Simulation summary

r²SCAN run on IrAl8 (I4/mmm), -2.25% biaxial strain in the (110) plane finished: electronic DOS in a window of about ±0.2 eV centered on the Fermi energy = 0.398 states/eV per atom, ΔE vs. the undeformed cell = 11.83 meV/atom, half-trace of the in-plane stress tensor (compression negative) = -5.923 GPa
r2SCAN+rVV10 run on Sc3AlO (Pm-3m), +3% biaxial strain in the (111) plane finished: electronic DOS in a window of about ±0.2 eV centered on the Fermi energy = 0.722 states/eV per atom
GGA-PBEsol run on MoPt2Cu (I4/mmm) finished: E_form = -0.2 eV atom⁻¹
GGA-PBEsol run on intermetallic SrCaIrRh3 (No. 160), +3% (11-20) biaxial strain finished: volume = 19 Å^3/atom